DFT results

Task: estimate the r2SCAN result for BiLu2O2 (102) [I4/mmm].
Answer: E_vac − E_F 3.65 eV

Q: What does r2SCAN give for Co4FeTh [P-6m2]?
A: The net magnetic moment μ is 1.38 μB/atom.

Task: estimate the r2SCAN result for HgAg2GeTe2S2 (110) [C2] (remark: perhaps lowered by a distortion).
Answer: surface energy 0.27 J m-2

Q: What does r2SCAN give for K2ZnS2 [Ibam]?
A: The shear elastic modulus is 13 GPa and the Young's modulus E is 34 GPa.